DFT results

Formula; Space group; System; Theory; Remark; Result
Au2Ag2SnBi; I4mm; -; SG4; doubtful: it includes the strain energy of another functional's geometry; heat of formation -0.1 eV/atom
BaMg6Sn2; #123; neutral Sn on the Mg site (SnMg) (14-fold site), 36 atoms/cell; DFT-r2SCAN; -; "mean outward displacement of first-shell atoms from the defect site 0.011 Å; largest displacement of a host atom 0.101 Å"
Fe2NiGa; #139; Hg dopant on a Ga site (HgGa), 1-in-9 replacement; mBEEF; -; "mean density of states in a window of roughly ±0.4 eV centred on EF 0.737 states/eV per atom; spin polarization around the Fermi energy -55.14 %; net spin magnetisation per cell 49.19 μ_B; maximum atom-resolved spin moment 2.682 μ_B"
BaAgSbSe3; #11; -; DFT-PBEsol; -; mean atomic volume 27 Å³/atom